Calculated properties

Compound; Space group; Theory; Remark; Energy of mixing from GaAl5N6 and BAl5N6 in the Cm structure [meV/atom]
GaBAl10N12; P1; r²SCAN; doubtful: it includes the strain energy of another functional's geometry; 13.63